First-principles data

Crystal  Symmetry  System  Theory  Remark  Result  lab value
Li2Ba4Hf5Ta6O23  P-3m1, no. 164  -  r2SCAN  -  net moment 0.00 μB per atom  -
LiGaAl2As2Se2  Pmc21  -  r2SCAN  -  density 3.95 g/cm³; energy above competing phases 12 meV/atom; cohesive energy 3.69 eV/atom  -
B3P3N8  P-4  -  HSE06  -  volume 7.9 Å³ per atom  -
zinc-blende AlP  F-43m, no. 216  -  r2SCANh  -  energy of formation -0.77 eV per atom  formation enthalpy = -160 kJ/mol
Sr2GeO4  P21/c, no. 14  -  r2SCAN  -  bulk modulus 88 GPa  -
copper iron oxide CuFe5O8  P2/c, no. 13  -  HSE06  -  theoretical least direct gap 1.54 eV; density 5.23 g/cm³; energy above competing phases 46 meV/atom  -
intermetallic CsPtAg  P42/mmc, no. 131  -  HSE06  -  theoretical band gap 0.00 eV  -
gold scandium oxide AuScO  P-1, no. 2  -  r2SCAN  -  density 9.73 g/cm³; energy above competing phases 110 meV/atom; cohesive energy 5.77 eV/atom; states at Fermi level 0.17 per eV per atom  -
intermetallic Ta2ReOs  Fm-3m, no. 225  -  r2SCAN  -  volume 16.0 Å³ per atom  -
La2Pa2O7  Fd-3m  -  r2SCAN  -  net moment 0.00 μB per atom  -
LaHg2  P6/mmm  -  r2SCAN  -  density 11.27 g/cm³; states at Fermi level 0.69 per eV per atom  -
LiBaMgSbTe  Pnma  light: 638, lifetime: 1, gap: HSE06, bands: semilocal, shift: 0.44  HSE06, with r2SCAN's spin-orbit correction and a shift set by hand  with an input set by hand  theoretical band gap in the cell 1.72 eV  -
titanium gallium silicide TiGa3Si2  Pmm2, no. 25  -  r2SCAN  -  volume 17.0 Å³ per atom  -
zinc cobalt oxide ZnCoO2  P3m1, no. 156  -  r2SCAN+U  -  density 5.46 g/cm³; energy above competing phases 3 meV/atom  -
lithium manganese vanadium oxide Li10MnVO7  P3m1, no. 156  -  r2SCAN+U  -  shear modulus 76 GPa; Young's modulus 183 GPa  -
PtOF2  Pbcn, no. 60  -  r2SCAN+rVV10  -  theoretical least direct gap 1.25 eV  -